Simulation summary

* bixbyite indium(III) oxide, nitrogen-zinc pair (N_O–Zn_In), S = 1/2 center of charge -1 and roughly C1 symmetry, on the In site coordinated by 6 O at 2.19 Å on average: PBEsol on HSE06 geometries spin population summed over all In atoms -0.01 electrons, spin population summed over all N atoms 0.80 electrons, spin population summed over all O atoms 0.18 electrons, spin population summed over all Zn atoms 0.02 electrons